DFT results

1. zinc blende AlN with Nd on 25% of the cation sites, stress-free, one quasi-random Al36Nd12N48 cell: DFT-PBEsol (remark: not checked against measurements) energy relative to the wurtzite phase 98.8 meV per formula unit
2. (Y,Ge):Hf₀.₅Zr₀.₅O₂, tetragonal P42/nmc, 6.25% Y plus 3.12% Ge cation-site substitution with compensating vacancies on 1.56% of O sites, unstressed, disorder represented by a single Zr₁₅Hf₁₄Y₂GeO₆₃ quasirandom cell: DFT-PBEsol (remark: the same calculation in r2SCAN+rVV10 missed its lab check) energy relative to the polar Pca21 phase -8.6 meV per formula unit
3. formation of [Ta(CH₃O₃S)(OH)₄(H₂O)] from [TaO(OH)₃(H₂O)₂], CH₃O₃S⁻ and H⁺ in aqueous solution with release of H₂O, ligand, in any protonation state: methanesulfonate: ωB97M-V/C-PCM//B3LYP-D4 with no outer waters and a literature proton hydration energy (remark: not checked against measurements, and ωB97M-V/SMD's mean absolute error on binding constants is 8.1 log units) log10 of the equilibrium constant at 25 °C 7.0
4. H-terminated Si(100)-(2×1) (initially one H per dimer atom) with 3.4 H atoms per nm² replaced by Cl, recoil ejection of SiCl from the surface, COM kick to SiCl along the outward normal, E_recoil = 10.13 eV, 3 Si-Si bonds to slab, group's Si at depth 1.96 Å from topmost atom, A_cell = 1.18 nm², T = 0 K, one run: r2SCAN molecular dynamics magnetic moment within the SiCl's atomic spheres (at 111.6 fs) 0.18 μB, magnetic moment within the SiCl's atomic spheres (at 140.2 fs) 0.27 μB
5. hydroxylated α-cristobalite SiO₂(101) (single silanols, 4.9 OH/nm²), band of the O-H stretch of OH bonded to Si (3 modes per cell) at the reacting site before the step O-H* + MoOCl4 → O-MoOCl3* + HCl, 1.6 nm² surface cell: DFT-PBEsol mean length of the stretching bonds 0.979 Å
6. bare Ru(0001), Cl atom (bonded to Nb, and to 2 Ru of the surface; one of 2 alike) of intact adsorbed NbCl5, coverage 0.99 per nm²: r2SCAN+rVV10 bond length Cl-Nb 2.64 Å, shortest bond length Cl-Ru (to the surface) 2.49 Å, longest bond length Cl-Ru (to the surface) 2.54 Å, height above the adsorbate-free surface's top heavy atom 2.1 Å
7. amorphous multicomponent oxide with In, Ga and Zn cations in a mole ratio of 3:1:2, O atom (bonded to 1 In, 1 Ga and 1 Zn at 1.81 to 2.14 Å), undefected host, quenched structure no. 3: HSE06 on r2SCAN geometries (remark: such values missed their lab check; a learned potential made the glass) quadrupole coupling C_Q of ¹⁷O 5.23 MHz
8. α-alumina (R3̄c), interstitial rhodium, M_tot = 0 μ_B at q = +3, M_tot = 1 μ_B at q = +2, metastable state at q = +2: HSE06 + one-dimensional multiphonon theory (remark: from an extrapolated curve; other routes probably dominate; such values missed their lab check badly, and real capture can be far faster) direct multiphonon capture cross-section at 300 K (electron capture at charge +3) 2.9e-21 cm², direct multiphonon capture cross-section at 150 K (electron capture at charge +3) 2.3e-21 cm², direct multiphonon capture cross-section at 450 K (electron capture at charge +3) 1e-20 cm², direct multiphonon capture coefficient at 300 K (electron capture at charge +3) 5.5e-14 cm³/s, activation energy of the capture cross-section near 300 K (electron capture at charge +3) 0.05 eV
9. amorphous multicomponent oxide with In, Ga and Zn cations in a mole ratio of 10:1:1, O atom (bonded to 3 In; 2.74 Å from the defect) at an O vacancy holding one H (charge +1; as H on metal; the missing O was bonded to 3 In; nearest metals In at 2.0 Å, In at 2.3 Å, In at 2.4 Å, In at 3.1 Å and In at 3.6 Å): DFT-r2SCAN (remark: such values missed their lab check; a learned potential made the glass) quadrupole coupling C_Q of ¹⁷O 5.66 MHz, field-gradient asymmetry η 0.58
10. bare C54-phase TiSi₂(001), N atom (in C2H6N; bonded to 2 C, and to Si of the surface) of reacted Sn(NMe2)4 (split into C2H6NSn (on Si and Ti), 2 × C2H6N (on Ti) and C2H6N (on Si)), coverage = 0.64/nm2: PBEsol ΔSCF on r2SCAN+rVV10 geometries (remark: not checked against measurements; the thin slab distorts; the surface is metastable, as it has a lower form; other products may be lower) core-level N 1s binding-energy shift (relative to N bonded to 2 C and Sn in gaseous Sn(NMe2)4, after adding the adsorbate-free surface's work function) -1.06 eV
11. the reaction Ru(CH2C(CH)CH2)* → Ru* + CH2C(CH)CH2* on Al-terminated RuAl(100): r2SCAN+rVV10//rev-vdW-DF2 (remark: the same calculation in rev-vdW-DF2 missed its lab check) activation barrier from the adsorbed reactant 0.94 eV
12. Si dangling bond (backed by two Ge and one Si) with added SH near the interface of HfO2/SiO2 on Si0.75Ge0.25(001) strained to Si, Si₀.₇₅Ge₀.₂₅ side of interface 4, the lower (001) face of Si₀.₇₅Ge₀.₂₅ against SiO₂, 0.6 Å in: DFT-HSE06 (remark: one site in one model; the site was built around H, so may be tight; a lower structure may be missing; not checked against measurements) binding energy (positive if bound) relative to a free SH radical (charge 0 before and after) 2.14 eV, binding energy (positive if bound) relative to a free SH radical (Fermi level at the VBM of Si0.75Ge0.25) 2.14 eV, binding energy (positive if bound) relative to a free SH radical (Fermi level at mid-gap of Si0.75Ge0.25) 2.14 eV, binding energy (positive if bound) relative to a free SH radical (Fermi level at the CBM of Si0.75Ge0.25) 1.72 eV